Simulation summary

monoclinic AgMg₁₁La (space group C2/m), (001) surface plane, 2 Mg termination above 2 Mg and LaMg₂ by DFT-r2SCAN -> workfunction 3.66 eV
CsCl-type CdSc, (110) surface plane, CdSc termination above CdSc by DFT-r2SCAN -> workfunction 3.96 eV